Simulation summary

Calculations on Pb3GeTe8 [P422] with PET-MAD-S 1.6 (machine-learned potential) yield a highest zone-centre vibration of the computed cell of 168.5 cm⁻¹.